Sc6Al2PO11 (space group P1, No. 1), far configuration by r2SCAN (remark: doubtful: the reference from which the result counts may be unsound) → E_int of the pair (< 0 for attraction) 0.113 eV